At the r²SCAN level, BaCaPt2 (Pmmn) shows a magnetic moment of 0.00 μB/atom.
At the r²SCAN level, LiMgPtSn (F-43m) shows a magnetic moment of 0.00 μB/atom.
At the r²SCAN level, CoNiZr2 (Fm-3m) shows a maximum local magnetic moment of 1.49 μB, a magnetisation μ0M of 0.03 T, a magnitude of the spin polarization at the Fermi level of 4 % and a lowest energy among non-FM spin configurations, referenced to FM of 22 meV per magnetic atom.
At the r²SCAN level, BaSi2P2ON6 (Pmn21) shows a calculated VBM–CBM gap of 4.89 eV.
At the rev-vdW-DF2 level, BaBrOTl (C2/m) shows an atomic volume of 31.3 Å³/atom.
At the r2SCAN level, a sample of GeO2 with 10^15.3 Al and 10^17.8 Si dopant atoms per cubic centimeter that was grown at 950 °C (anion share 1, hydrogen pressure 10^0 bar) before annealing at 950 °C (remark: hydrogen from H2 or its compound with the anion, whichever gives it the lower chemical potential; an upper limit) shows a log10 of the compensating charge density in cm⁻³ of 12.
At the r2SCAN+rVV10 level, Cs2CuHS2(110) (C2/m) shows an E_surf of 0.26 J/m2.
According to RPBE, SbTbZr(001) (I4/mmm) has an activation barrier Ea for dissociating gaseous H2 on the surface, calculated with the RPBE functional of 0.65 eV, a RPBE dissociative adsorption energy of H2 (adjacent fragments) of -0.03 eV and a H2 dissociation TS energy (RPBE) of 0.65 eV.
At the r2SCAN+rVV10 level, La2GeI2 (R-3m) shows a formation energy of -1.49 eV/atom.
According to HSE06+D3, In(TeO3)Cl (P21/c) has a formation energy of -1.32 eV/atom.
At the r2SCAN+rVV10 level, CrTeBr (Pmmn) (remark: the magnetic order is undecided) shows a magnetic moment of 1.02 μB/atom.
At the r2SCAN+rVV10 level, Be2Al3As3I4 (P-421m) shows a mass density of 4.23 g/cm³, an energy relative to competing phases of 24 meV/atom and a cohesive energy (E_coh) of 3.44 eV/atom.